cluster of 4 Rh atoms on the bare monoclinic HfO2(-111) surface, most stable structure located, not reacted with the substrate by HSE06+D3(BJ)//r2SCAN+rVV10 (remark: the same calculation in r2SCAN+rVV10 missed its lab check; rests on an intact structure that is metastable against reacting with the surface) → Eb/n relative to isolated adatoms (positive = attractive) 0.83 eV
gas-phase reaction Ni(EtCp)2 + H2 → Ni(EtCp)H + EtCpH by transition-state theory on ωB97M-V//PBE0-D3(BJ) (remark: not checked against measurements; oxidative addition wasn't searched) → log10(k′/s⁻¹), with k′ the pseudo-first-order rate constant at 100 Pa co-reactant and 200 °C -13.2, log10(k′/s⁻¹), with k′ the pseudo-first-order rate constant at 100 Pa co-reactant and 300 °C -10.2, log10(k′/s⁻¹), with k′ the pseudo-first-order rate constant at 100 Pa co-reactant and 400 °C -8.1
rutile O2Sn, iron incorporated on the tin sublattice, charge +1, spin 3/2, about D2h symmetry, nucleus: O with 1 Fe at 1.90 Å and 2 Sn at 2.12 to 2.15 Å, 1.9 Å from the atom with the most spin, mean of 4 alike by HSE (remark: the ground state is unsure) → ¹⁷O Fermi contact term -5.71 MHz, ¹⁷O axial hyperfine parameter b with A∥ = a + 2b 6.36 MHz, nuclear quadrupole coupling constant of ¹⁷O 7.66 MHz, EFG asymmetry parameter η 0.89, spin-up minus spin-down electron count in the atom's Voronoi cell -0.012 electrons, site-projected net spin of s character (PAW sphere) 0.001 electrons
thorium segregated at the Ir(111)∥N-terminated wz-AlN(000-1) coincidence interface, lowest-energy interstitial position, area per solute 0.77 nm², commensurate at 4:3 surface cells, twist angle of 30°, in-plane strains of 1% and 1% in AlN by r²SCAN (remark: not checked against measurements; an idealized interface, with no sites tried inside the AlN) → segregation energy ΔE_seg from a bulk Ir substitutional site (negative if bound) -3.53 eV
the gas-phase dissociative electron attachment e⁻ + RuBr(CO)3 → RuBr(CO)2⁻ + CO by PBE0-D3(BJ)//ωB97X-D3(BJ) (remark: not checked against measurements) → thermodynamic threshold energy at 0 K -1.30 eV
Si0.5Ge0.5(100)-(2×1) at 1 ML H coverage (one H on each dimer atom), band of the Si-H stretch of SiH bonded to three Ge (one mode per cell) at the reacting site before the step Si-H* + SiMe3(NMe2) → Si-SiMe3* + HNMe2, slab model with a cell area of 1.2 nm² by GGA-PBEsol (remark: one random arrangement of the alloy) → bond length averaged over the stretching bonds 1.506 Å
dissociative attachment process e + MnF3 → F + MnF2⁻ in the gas phase by r2SCAN-D4//ωB97X-D3(BJ) (remark: not checked against measurements) → thermodynamic threshold energy at 0 K 2.62 eV
alpha-Al2O3, iridium interstitial defect, N↑ − N↓ equivalent to 1 μB at q = 0 and 0 μB at q = -1, higher-lying local minimum at q = 0 by HSE06 + one-dimensional multiphonon theory (remark: one charge is never the lowest (negative U); such values missed their lab check badly, and real capture can be far faster) → direct multiphonon electron capture cross-section at room temperature, charge state 0 2.7e-19 cm², direct multiphonon electron capture cross-section at 150 K, charge state 0 1.4e-19 cm², direct multiphonon electron capture cross-section at 450 K, charge state 0 6.8e-19 cm², Cn (300 K, direct multiphonon capture, defect charge q = 0 before capture) 5.2e-12 cm³/s, activation energy of the electron capture cross-section near 300 K, charge state 0 0.05 eV
gas-phase reaction WOF4(py) → WOF4 + pyridine, py: pyridine by r2SCAN-D4//PBE0-D3(BJ) (remark: this method missed its lab check) → bond dissociation enthalpy at 298 K 110.0 kJ mol⁻¹
Ru_i in amorphous Y2Si2O7, charge state q = 0, lowest-energy site per supercell, averaged over supercells by r²SCAN (remark: not checked against measurements; a learned potential made the glass) → solution energy relative to bulk Ru 3.87 eV, E_sol (ref. free Ru atom) -2.40 eV
low-density amorphous InGaZnO4 (5.24 g/cm³), Zn atom (with a share of the trapped electrons; neighbours O at 1.93, 1.97 and 2.09 Å; nearest metal Ga at 2.51 Å; 1.72 Å from the defect) at an O vacancy (charge 0; the missing O was bonded to 1 In, 1 Ga and 1 Zn; nearest metals Ga at 1.5 Å, Zn at 1.7 Å, In at 2.3 Å, Zn at 3.0 Å and Zn at 3.2 Å) by r2SCAN ΔSCF (remark: not checked against measurements; a learned potential made the glass; the structure isn't a minimum in HSE06) → ΔBE(Zn 2p) relative to the Zn mean in the defect-free film -0.36 eV
loss of one H atom from adsorbed CH3CH(CH3)CH(CH3)CH3 to the Ru(0001) surface, leaving CH3CH(CH3)C(CH3)CH3* and H* by rev-vdW-DF2 (remark: this method missed its lab check) → activation energy from the adsorbed reactant 0.85 eV, energy of the activated complex relative to the reactant in the gas phase 0.15 eV
rutile TiO2 (space group P42/mnm), Ga on Ti's site, charge +1, spin 1, about Cs symmetry, nucleus: O with 3 Ti at 1.93 to 2.00 Å, 2.75 Å from the atom with the most spin, mean of 4 alike by r2SCAN on HSE06 geometries → nuclear quadrupole coupling constant of ¹⁷O 1.20 MHz, spin-up minus spin-down electron count in the atom's Voronoi cell 0.026 electrons
layered Y-doped Pca2₁ ZrO2, Y on 12.5% of cation sites filling adjacent cation planes ⊥ b in turn, with compensating vacancies on 3.12% of O sites, Zr28Y4O62 periodic cell, no epitaxial constraint, relaxed lattice by GGA-PBEsol (remark: the polar phase is strongly distorted) → a 5.236 Å, b-axis length 5.112 Å, lattice constant c 5.112 Å
Cl adatom overlayer on Mo(110), periodic surface cell of 1.12 square nanometres by RPBE//rev-vdW-DF2 → mean formation energy per adsorbate at 10.7 per nm², against Cl2(g) -1.97 eV, mean formation energy per adsorbate at 11.6 per nm², against Cl2(g) -1.71 eV, mean formation energy per adsorbate at 12.5 per nm², against Cl2(g) -1.54 eV
the gas-phase abstraction RhCl3 + CH3 → RhCl2 + CH3Cl by ωB97X-D3(BJ) (remark: a ground state's spin is unsure) → r(Rh–Cl) of the reacting bond in the first reactant 2.16 Å, Mayer bond order of the reacting Rh-Cl bond in the first reactant 1.09, Hirshfeld partial charge on the Rh atom of the first reactant 0.47 e